First-principles data

Ag₂RhF₆ [P2₁/c] was studied in r2SCAN, where its closest Rh–F contact distance equals 1.94 Å and its closest Ag–F contact distance equals 2.30 Å.
KNaOsO₄ [I4̄] was studied in r2SCAN, where its electron density-of-states effective mass equals 3.2 mₑ, its effective density of states at the conduction band edge at room temperature equals 1.4e+20 cm⁻³, its ΔE to next CB equals 0.55 eV, its hole mass equals 17 mₑ, its m_h* (DOS) equals 23 mₑ and its effective density of states in the valence band at room temperature equals 2.7e+21 cm⁻³.
Within r2SCAN, Zr₄VZn₃ [P4/mmm] is found to have a closest Zr–Zn contact distance of 2.89 Å and a closest Zr–V contact distance of 2.92 Å.
ZrPd₅Pt₂ [Pbam] was studied in r2SCAN, where its intensity reflection coefficient at 450 nm equals 59 %, its intensity reflection coefficient at 550 nm equals 64 %, its intensity reflection coefficient at 633 nm equals 67 % and its intensity reflection coefficient at 650 nm equals 67 %.